Simulation summary

| Formula | Symmetry | System | Functional | Calculated widest gap near the Fermi level [eV] | Calculated gap between filled and empty levels [eV] | Net spin moment of the cell [μB] | Largest spin moment on one atom [μB] | measured |
|---|---|---|---|---|---|---|---|---|
| zinc-blende GaAs | F-43m | V substituting for Ga, 1 in 16 | HSE06 | 1.635 | 1.635 | 2 | 2.014 | undoped GaAs (F-43m): band gap = 1.5 eV (0 K) |